DFT results

Q: What does HSE06 on r2SCAN geometries give for an O atom (neighbours Ga at 1.81 Å (which has 4 O), Zn at 1.99 Å (3 O), In at 2.11 Å (5 O); 3.18 Å from the defect) at an O vacancy holding one H (charge 0; as H on metal; the missing O was bonded to 1 Ga and 2 Zn; nearest metals Ga at 1.7 Å, Zn at 1.8 Å, Zn at 1.8 Å, In at 3.1 Å and Zn at 3.5 Å) in low-density a-InGaZnO4 (ρ = 5.24 g/cm³) (remark: not checked against measurements; a learned potential made the glass; it may ionize in a larger cell; this form is never the stable one in HSE06)?
A: The isotropic ¹⁷O hyperfine constant a_iso is -59.9 MHz, the smallest-magnitude ¹⁷O A-tensor principal component is -51.7 MHz, the principal ¹⁷O hyperfine coupling constant of intermediate magnitude is -51.8 MHz and the ¹⁷O hyperfine coupling Azz (largest-magnitude principal value) is -76.1 MHz.